Calculated properties

Task: estimate the r²SCAN+rVV10 result for a (102)-oriented tetragonal BaAg2Sn2 surface (space group I4/mmm, tetragonal).
Answer: surface energy γ 0.84 J/m2

Q: What does r2SCAN give for a (210)-oriented tetragonal Fe8Co surface (space group I4/mmm, tetragonal)?
A: The surface energy γ is 2.61 J/m2.

Task: estimate the r2SCAN result for the (11-21) surface of Lu3NiGa5 (space group P-62m) (no spin).
Answer: surface energy γ 1.39 J/m2

Task: estimate the r2SCAN result for the (310) surface of BaCdGa4O8 (space group Imm2).
Answer: surface energy γ 1.17 J/m2

Q: What does r2SCAN give for a (001)-oriented tetragonal Sr3Al2O6 surface (space group I4/mmm, tetragonal)?
A: The surface energy γ is 0.70 J/m2.

Task: estimate the r²SCAN+rVV10 result for a (11-22)-oriented hexagonal Rb3Se2S surface (space group P-62m, hexagonal) (remark: may be polar).
Answer: surface energy γ 0.36 J/m2

Q: What does r2SCAN give for the (11-20) surface of BaPd3Au2 (space group P6/mmm)?
A: The surface energy γ is 1.13 J/m2.

Q: What does r²SCAN+rVV10 give for a (10-10)-oriented hexagonal PrNHCl surface (space group P63mc, hexagonal)?
A: The surface energy γ is 0.91 J/m2.